Computed values

In₄Al₄P₆SbAs in Cm by optPBE-vdW (remark: doubtful: it includes the strain energy of another functional's geometry) -> enthalpy of mixing ΔH_mix from the R3m end members In₂Al₂P₃Sb and In₂Al₂P₃As 2.491 meV atom⁻¹